- wurtzite GaN in P63mc, P on N's site next to interstitial H, charge 0, spin 1/2, about Cs symmetry, nucleus: Ga with 3 N at 1.92 to 1.94 Å, 1 H at 2.09 Å and 1 P at 2.24 Å, 2.09 Å from the atom with the most spin: DD-PBE0 on HSE06 geometries (remark: this charge is never the stable one) e²qQ/h for ⁶⁹Ga 17.8 MHz, local spin population from Voronoi analysis 0.038 electrons
- monoclinic gallium oxide, vacancy on the Ga sublattice, charge 0, spin 1/2, on the Ga site with 4 O at a mean 1.84 Å, about C1 symmetry, nucleus: Ga with 4 O at 1.80 to 1.99 Å, 2.76 Å from the atom with the most spin: HSE (remark: this charge is never the stable one) e²qQ/h for ⁶⁹Ga 50.0 MHz, asymmetry parameter η 0.82, local spin population from Voronoi analysis -0.001 electrons, local s-channel spin population (PAW-sphere projection) -0.002 electrons, integrated p spin density inside the atomic PAW sphere -0.003 electrons, d-orbital spin population in the atom's PAW sphere 0.002 electrons
- IGZO in P2/m, Al–F complex (Al(Ga)–Fᵢ), Ga and Zn ordered in rows, charge 0, spin 1/2, about C1 symmetry, nucleus: Ga with 5 O at 1.87 to 2.14 Å, 3.44 Å from the atom with the most spin: DD-PBE0 on HSE06 geometries e²qQ/h for ⁶⁹Ga 6.83 MHz, local spin population from Voronoi analysis -0.001 electrons